Within rigid-ion Morse (force field), MgZnO₂ in P3m1 (P3m1 site ordering, fraction of unlike pairs = 38%) is found to have an energy relative to the P3m1 ordering with 25% unlike pairs of -0.116 meV/atom.

Within DFT-PBEsol, Mg₃Zn₅O₈ in P3m1 (P3m1 site ordering, fraction of unlike pairs = 12%) is found to have an energy relative to the P3m1 ordering with 25% unlike pairs of 1.554 meV/atom.